Calculated properties

| crystal | symmetry | system | functional | remark | result |
|---|---|---|---|---|---|
| reaction Ir(EtCp)(cod)* → Ir(cyclo[C(CHCH3)CHCHCHCH])(cod)* + H* on Ir(211) precovered with 5.5 H per nm² | - | 1.82 nm² cell, cod: 1,5-cyclooctadiene | rev-vdW-DF2 | this method missed its lab check on clean surfaces' barriers; any barrier to entering the layer is left out | energy of the transition state relative to the gas-phase reactant -2.28 eV |
| amorphous 2:3:1 indium-gallium-zinc oxide | - | O atom (bonded to 1 In and 2 Ga at 1.87 to 2.11 Å), defect-free, melt-quenched sample 3 | r²SCAN with semicore states | such values missed their lab check; a learned potential made the glass | quadrupole coupling C_Q of ¹⁷O 5.99 MHz |
| bixbyite In2O3 | - | zinc–nitrogen defect pair (Zn_In–N_O), charge +2, C1 symmetry, local vibrational mode: the only one, mainly a stretch of O-N | PBEsol at r²SCAN's lattice | its lab check passed, but had no case like this | harmonic wavenumber 1377 cm-1 |
| bare monoclinic HfO2(-111) | - | recoil ejection of O from the surface, kick 50° from the outward normal at a random open azimuth to the O atom, which has 2 O-Hf bonds to the surface and is outermost, 1.31 nm² cell at 0 K | r²SCAN+rVV10 on r²SCAN geometries | not checked against measurements | frozen-atom removal energy (to take neutral O far away with every atom frozen) 9.91 eV |
| monoclinic ZrO2 | - | titanium–carbon defect pair (Ti_Zr–C_O), charge -1, spin 1/2, on the O site with 4 Zr at a mean 2.21 Å, about C1 symmetry, nucleus: O with 3 Zr at 2.10 to 2.23 Å and 1 Ti at 2.42 Å, 2.66 Å from the atom with the most spin | DD-PBE0 on HSE06 geometries | this charge is never the stable one | isotropic ¹⁷O hyperfine coupling a -14.2 MHz; axial ¹⁷O hyperfine coupling b (A∥ = a + 2b) -3.94 MHz; quadrupole coupling eQVzz/h of ¹⁷O -1.12 MHz; net spin on the atom (in its Voronoi cell) 0.026 electrons |
| (10-10) surface of AlN with one NH2 group bound to each outermost aluminum atom and one hydrogen atom to each outermost nitrogen atom | - | O atom (in C5H7O2, which has no bond to the surface; bonded to C; accepting 3 H bonds from N; one of 2 alike) of reacted acetylacetone (enol) (split into C5H7O2 (with no bond to the surface) and H (on N)), surface coverage 1.08 nm⁻² | r²SCAN+rVV10 | other products may be lower | bond length O-C 1.26 Å; shortest hydrogen-bond length from H to its acceptor (accepted from N) 2.08 Å; height above the adsorbate-free surface's top heavy atom 0.8 Å |
| F at an O vacancy near the interface of a Hf0.5Zr0.5O2/SiO2 stack on Si(001) | - | at 0.1 Å from interface 2 into a-Hf0.5Zr0.5O2 (first SiO2/a-Hf0.5Zr0.5O2 interface) | DFT (r2SCAN) | one site in one model; the defect moves or rebonds away from this site; includes a wider rearrangement of the stack; a lower state of another sort isn't counted; a lower structure may be missing; not checked against measurements | binding energy (positive if bound) relative to a free F atom (Fermi level at the VBM of Si) 5.53 eV; binding energy (positive if bound) relative to a free F atom (Fermi level at mid-gap of Si) 5.91 eV |
| shorted FeCAP made of (001)-oriented Pca21 ZrO2 and Pt(110) electrodes | - | 8 cation planes thick, fcc Pt strained to fit the film, abrupt single-domain model, polarization counted from cubic fluorite, polarized from bottom to top, with one O moved from the film's outermost layer into the electrode at the bottom interface, one per 80 Å², neutral cell | LDA on r²SCAN+rVV10 geometries | the same calculation in r2SCAN+rVV10 missed its lab check; the electrode is strained by up to 5.3%; an electrode reconstructed; the defect may be spread over several sites | energy to move that O into the electrode 3.21 eV |
| bare (111)B face of GaAs reconstructed with 2×2 periodicity | - | reaction H2O(g) → OH* + H* (dissociative adsorption) at two atoms of one trimer (bare As and bare As), 1.66 nm² surface cell | r²SCAN+rVV10 | - | zero-point correction to the activation barrier (from the adsorbed state) -0.12 eV; zero-point correction to the transition-state energy (relative to the separated reactants) -0.08 eV; zero-point correction to the adsorption energy before reaction 0.04 eV |
| hydroxylated (101) face of α-cristobalite SiO2 with 4.9 OH nm⁻² present as single silanols | - | gain peak (mostly the O-H stretch of weakly hydrogen-bonded OH bonded to Si) in the infrared difference spectrum (after less before, reacting groups only, field normal to the surface, 20 cm-1 line width) of the step O-SiMe3* + ZnEt2 → O-ZnEt* + SiMe3Et (earlier: SiMe3(NMe2) binds at O-H and loses NMe2 as HNMe2), cell area 1.6 nm² | r²SCAN+rVV10 | such values missed their lab check in r2SCAN+rVV10; the product may have lower forms | harmonic wavenumber 3744 cm-1 |
| c-BN | - | nickel incorporated on the boron sublattice (Ni_B), total spin moment of 3 μB in the 0 charge state and 2 μB in the -1 charge state | hybrid DFT (HSE06) | - | transition level above valence band (0/-1) 2.71 eV; transition level below conduction band (0/-1) 3.08 eV |
| β-Si3N4(0001) (NH2: 6.0 nm⁻², NH: 6.0 nm⁻²) | - | band of the C-C stretch of CH bonded to two C and Hf (mixed with the bend of CH bonded to two C and Hf; C-C stretch of CH3 bonded to C; the highest in wavenumber of 3 such; one mode per cell) at the reacting site after the step N-H* + Hf(MeCp)2Me(OMe) → N-Hf(MeCp)2(OMe)* + CH4, cell area 1.5 nm² | DFT-PBEsol | not checked against measurements; the product may have lower forms; rough, from few k-points | infrared intensity (per cell, summed over both in-plane directions) 3.5 km/mol |
| wurtzite GaN | - | mercury incorporated on the gallium sublattice (Hg_Ga), charge 0, spin 1/2, about Cs symmetry, nucleus: Ga with 4 N at 1.92 to 1.95 Å, 4.79 Å from the atom with the most spin, mean of 2 alike | r²SCAN on HSE06 geometries | - | quadrupole coupling eQVzz/h of ⁶⁹Ga -8.09 MHz; net spin on the atom (in its Voronoi cell) 0.001 electrons |
| the reaction HCOOH* → COOH* + H* on Mo(321) precovered with 2.4 (Cp) per nm² | - | 1.67 nm² cell | harmonic transition-state theory on RPBE//rev-vdW-DF2 | the layer has a lower arrangement that the search missed; the barrier may be far too high, as the path may not begin at the reactant's lowest pose | log10 of the forward rate constant in s⁻¹ (200 °C) 7.9; log10 of the forward rate constant in s⁻¹ (300 °C) 8.8; log10 of the forward rate constant in s⁻¹ (400 °C) 9.4; log10 of the backward rate constant in s⁻¹ (300 °C, per site at unit coverages) 4.5 |
| amorphous 10:1:1 indium-gallium-zinc oxide | - | O atom (bonded to 3 In and 1 Ga; to 4 In without the defect; 1.72 Å from the defect) at an O vacancy (charge +2; the missing O was bonded to 2 In and 1 Ga; nearest metals Ga at 1.3 Å, In at 2.4 Å, In at 2.5 Å, Zn at 2.9 Å and In at 3.3 Å) | DFT (r2SCAN) | such values missed their lab check; a learned potential made the glass; includes a lasting rearrangement of the glass | quadrupole coupling C_Q of ¹⁷O 3.77 MHz; field-gradient asymmetry η 0.04 |
| gaseous B(iPr)3 | - | name: triisopropylborane | ωB97M-V//ωB97X-D3(BJ) | - | vertical ionization energy 9.47 eV; adiabatic ionization energy 8.60 eV |
| rutile (101) TiO2/GeO2 SL | - | 2/2 cation-layer sequence, stress-free, sp. gr. P21/c, ideal rutile axis convention | DFT-PBEsol | the same calculation in r2SCAN+rVV10 missed its lab check; undoped rutile TiO2 comes out much too soft | soft-mode frequency along a 250 cm-1; soft-mode frequency along b 145 cm-1; soft-mode frequency along c 386 cm-1; soft-mode share of the ionic permittivity along a 0.23; soft-mode share of the ionic permittivity along b 0.12; soft-mode share of the ionic permittivity along c 0.63 |
| amorphous 1:3:6 indium-gallium-zinc oxide | - | O atom (bonded to 1 Ga and 3 Zn; 3.86 Å from the defect) at interstitial H (charge -1; as H on metal; nearest metals Zn at 1.6 Å, Zn at 1.8 Å, Ga at 2.5 Å, Zn at 3.1 Å and Zn at 3.3 Å) | DFT (r2SCAN) | such values missed their lab check; a learned potential made the glass; usually not the lowest form at this charge | quadrupole coupling C_Q of ¹⁷O -1.83 MHz; field-gradient asymmetry η 0.80 |
| sapphire (Al2O3) | - | manganese incorporated on the aluminum sublattice (Mn_Al), charge +1, spin 3/2, about C3 symmetry, nucleus: Al with 6 O at 1.83 to 2.02 Å, 2.66 Å from the atom with the most spin | r²SCAN on HSE06 geometries | - | quadrupole coupling eQVzz/h of ²⁷Al 4.47 MHz; net spin on the atom (in its Voronoi cell) 0.002 electrons |
| 4H-SiC | - | complex of a missing carbon atom and vanadium incorporated on the silicon sublattice, 4H polytype, charge +1, spin 1, on the hexagonal site of C and the hexagonal site of Si, about C3v symmetry, nucleus: C with 3 Si at 1.86 to 1.89 Å and 1 V at 2.01 Å, 2.01 Å from the atom with the most spin, mean of 3 alike | DD-PBE0 on HSE06 geometries | - | isotropic ¹³C hyperfine coupling a -12.9 MHz; axial ¹³C hyperfine coupling b (A∥ = a + 2b) 0.23 MHz; net spin on the atom (in its Voronoi cell) -0.022 electrons |
| Sn on Zn's site near the interface of amorphous Al2O3 on amorphous InGaZn4O7 | - | 1.4 Å into the amorphous InGaZn4O7 from interface 2, at a site bonded to 4 O | hybrid DFT (HSE06) | one site in one model; the glass itself may hold the carrier; includes a wider rearrangement of the stack; not converged with the cell's size; this method missed its lab check; includes rebonding | mass-weighted displacement ΔQ between the charge states (+2/0) 32.4 amu^½ Å |
| inverse spinel Zn2SnO4 | No. 91 | interstitial hydrogen (H_i) | hybrid DFT (HSE06) | a lower state may be missing | highest stable charge 1 e; lowest stable charge 0.00 e |
| rutile TiO2 | No. 136 | rhodium incorporated on the titanium sublattice (Rh_Ti), total spin moment of 3 μB in the +2 charge state and 2 μB in the +1 charge state | hybrid DFT (HSE06) | depends on the cell's size; the host also self-traps holes; such energies were too low in their lab check | vertical photoionization energy (hole release from charge +2) 1.25 eV |
| Al(N(CH3)2)2(acac) adsorbed on Al/Cu-terminated η2-CuAl(001) (axes b < c < a) | - | acac: acetylacetonate | detailed balance with unit sticking on r²SCAN+rVV10//rev-vdW-DF2 | the same calculation in rev-vdW-DF2 missed its lab check on binding energies | log10 of the desorption rate constant in s⁻¹ (200 °C) -13.7; log10 of the desorption rate constant in s⁻¹ (300 °C) -7.5; log10 of the desorption rate constant in s⁻¹ (400 °C) -3.2 |